amorphous phase of Al₂O₃, reaction Al-O + HCl → Al-Cl + H-O of one molecule with one Al-O bond, single typical site: bond length 1.79 Å, Al under attack with 4 O neighbors, departing O with 3 Al neighbors and angles to the bond of 125° and 134° / r2SCAN+rVV10 (remark: this method missed its lab check on reaction energies; a learned potential made the glass; other bonds change too; the search is unsure in glasses with a metal; the molecule falls apart with no barrier) / free energy of reaction (each gas at 1 bar, 25 °C): 2.78 eV / free energy of reaction (each gas at 1 bar, 400 °C): 3.40 eV / free energy of reaction (each gas at 1 bar, 900 °C): 4.22 eV
second transition state in the aqueous cleavage of the Si-Si bond of Si(OH)-Si under the dimer of a nine-atom cage cut from Si(100) and capped with H (a cluster model of silicon) by HF2⁻, 3 further explicit waters, etchant at 1 mol/L, associative path; at this point: Si-Si breaks / ωB97M-V/SMD//B3LYP-D4 / Si-Si Wiberg bond order (bond to the leaving group): 0.16 / intrinsic atomic orbital charge on the central Si: 1.10 e / intrinsic atomic orbital charge on the leaving Si: -0.31 e
second intermediate in the aqueous cleavage of the Si-Si bond of SiH2-SiH2 in the ring SiH2(SiH2)5 (a cluster model of amorphous silicon) by water, 3 further explicit waters, in pure water, associative path; at this point: with the bond broken and a new group on the center / ωB97M-V/SMD//B3LYP-D4 / intrinsic atomic orbital charge on the central Si: 0.85 e / intrinsic atomic orbital charge on the leaving Si: -0.33 e / Si-O Wiberg bond order (new bond): 0.71
α-cristobalite SiO2(101) with 4.9 single silanols per nm², C atom (in C4H12NOSi; bonded to 3 H and N; one of 2 alike) of the adsorbed product of the step O-SiMe2(NMe2)* + N2O → O-SiMe(NMe2)(OMe)* + N2 (earlier: SiMe2(NMe2)2 binds at O-H and loses NMe2 as HNMe2), coverage 0.61 per nm² / r2SCAN ΔSCF on r2SCAN+rVV10 geometries (remark: its lab check passed, but had no case like this; the product may have lower forms) / core-level C 1s binding energy (from the vacuum level of the adsorbate-free surface, calibrated to one measured line): 291.36 eV
AlCp adsorbed on Al/Ir-terminated IrAl(110) / r2SCAN+rVV10//rev-vdW-DF2 (remark: the same calculation in rev-vdW-DF2 missed its lab check) / formation energy (against AlCp(g)): -3.92 eV / formation energy (against Al(s), CH4(g) and H2(g)): 3.82 eV
CH₃C(O)O* + O* -> CH₂C(O)O* + OH* on Ir (211) / harmonic transition-state theory on r2SCAN+rVV10//rev-vdW-DF2 (remark: the same calculation in rev-vdW-DF2 missed its lab check on barriers) / log10 of the forward rate constant in s⁻¹ (200 °C, per site at unit coverages): -9.7 / log10 of the forward rate constant in s⁻¹ (300 °C, per site at unit coverages): -6.0 / log10 of the forward rate constant in s⁻¹ (400 °C, per site at unit coverages): -3.4 / log10 of the backward rate constant in s⁻¹ (300 °C, per site at unit coverages): -0.6
Cl atom adsorbed on the amorphous InGaZnO₄ surface at 6.9 OH/nm², coverage of 0.86 × 10¹⁴ cm⁻² / HSE06-D3//r2SCAN+rVV10 (remark: not checked against measurements; one small patch, and a learned potential made the glass; the surface is metastable, as it has a lower form) / adsorption energy (negative if bound): -1.15 eV / adsorption energy (against half a free Cl2 molecule): 0.17 eV
monoclinic zirconium dioxide, interstitial F atom (Fᵢ), total magnetic moment 2 μB for q = +1 and 1 μB for q = 0, metastable configuration at q = +1 / DD-r2SCAN (remark: the same atoms are lower as another defect; such values missed their lab check) / relaxation energy (charge +1, from the geometry of charge 0): 0.71 eV / Huang Rhys factor (charge +1, from the geometry of charge 0): 16 / effective phonon energy (charge +1, along the +1/0 configuration coordinate): 34 meV / relaxation energy (charge 0, from the geometry of charge +1): 1.30 eV / Huang Rhys factor (charge 0, from the geometry of charge +1): 30 / effective phonon energy (charge 0, along the +1/0 configuration coordinate): 38 meV
gas-phase reaction GeH4 + HF → GeH3F + H2 / transition-state theory on ωB97M-V//PBE0-D3(BJ) (remark: not checked against measurements; a structure keeps a stray imaginary mode; the barrier from the reactants' complex may be much higher) / log10 of the rate per molecule in s⁻¹ under 100 Pa of the co-reactant (200 °C): -13.5 / log10 of the rate per molecule in s⁻¹ under 100 Pa of the co-reactant (300 °C): -10.3 / log10 of the rate per molecule in s⁻¹ under 100 Pa of the co-reactant (400 °C): -8.1
Al (Fm-3m), cleavage through a sheet of Cd on Al sites in the (111) plane, 3.63 Cd per nm² or 1 per 4 primitive cells of the plane, neutral cell, cut between atomic planes 2.30 Å apart / r2SCAN+rVV10 on r2SCAN geometries (remark: not checked against measurements) / relaxed work of separation (both faces together): 1.835 J/m²
gallium arsenide (GaAs) (F4̄3m), fully relaxed (110)[001] shear deformation / r²SCAN / volume change (at 1.4% shear strain): 0.0 % / volume change (at 3.5% shear strain): 0.0 % / volume change (at 7% shear strain): 0.1 % / volume change (at 10.5% shear strain): 0.3 % / volume change (at 14% shear strain): 0.6 % / volume change (at 17.5% shear strain): 1.0 %
aqueous cleavage of the Zn-O bond of Zn(OH)(H2O)2-OZn(OH)(H2O)2 (a cluster model of an oxide of In, Ga, Zn or Sn, such as IGZO or ITO) by oxalic acid, 3 additional explicit waters, etchant concentration 1 mol/L, via initial coordination of the entering group to the metal / r2SCAN-D4/SMD//B3LYP-D4 (remark: this method missed its lab check; includes the metal's uptake of water; the metal may hold too few waters; forms with a further bridge, which can be much lower, were left out) / Gibbs energy of the product complex relative to the separated reactants (25 °C): -99.4 kJ/mol